Task: estimate the LDA result for the (11-20) GeSiCSn surface (space group P3m1) (5.6 Å thin film).
Answer: D(E) averaged from about 0.2 eV below to about 0.2 eV above EF 0.356 states/eV per atom

Q: What does PBEsol give for the (10-10) PbSnS2 surface (space group R-3m) (4.8 Å thin film)?
A: The E_vac − E_CBM is 4.07 eV.

Q: What does PBEsol give for the neutral O vacancy (VO) (site 3 of 3) in silicon dioxide (space group I-4m2) (30-site supercell)?
A: The mean outward NN displacement Δr around the defect is -0.262 Å and the maximum host-atom displacement is 0.264 Å.

Task: estimate the r2SCAN result for In replacing Sn (InSn) in MgSnSb2 (space group R3m) (1 out of 7) (remark: doubtful).
Answer: D(E) averaged from about 0.4 eV below to about 0.4 eV above EF 0.199 states/eV per atom

Task: estimate the HSE06 result for ordered InSb0.5P0.5 (space group P-4m2).
Answer: calculated band gap Eg 0.26 eV

Task: estimate the MACE-MPA-0 (machine-learned potential) result for the (100) MgCd2Zn3O6 surface (space group C2) (5.1 Å thin film).
Answer: surface energy 0.82 J/m2

Task: estimate the PBE+D3(BJ) result for PbSiAs2 (space group R3m).
Answer: cell parameter a 3.848 Å, c 26.04 Å, density ρ 5.746 g/cm³, average distance from each atom to its closest neighbor 2.465 Å and mean layer spacing 8.680 Å

Q: What does LAK give for the neutral N self-interstitial (N_i) in osbornite (titanium mononitride) (32-site supercell)?
A: The D(E) averaged from about 0.4 eV below to about 0.4 eV above EF is 0.377 states/eV per atom.

Task: estimate the PBE+D3(BJ) result for Mg2Ge2As3P (space group C2).
Answer: directional harmonic mean hole mass ⟨1/mh*⟩⁻¹ 0.160 m_e

Q: What does PBE give for MnNbP2 (space group P-3m1)?
A: The cell parameter a is 3.319 Å, the c is 6.063 Å, the density ρ is 6.022 g/cm³, the average distance from each atom to its closest neighbor is 2.397 Å and the shortest interatomic distance d_min is 2.347 Å.

Q: What does PBEsol give for the neutral In vacancy (VIn) in ordered In0.25Al0.75N (space group P3m1) (vs. pure elements, 32 atoms/cell)?
A: The E_f is 5.57 eV.

Task: estimate the HSE06 result for C replacing N (CN) in willemite-II trisilicon tetranitride (space group I-43d) (6.25% C doping).
Answer: calculated highest occupied to lowest unoccupied eigenvalue gap 2.424 eV, net spin magnetic moment per cell 1 μ_B and highest spin moment of any atom 0.379 μ_B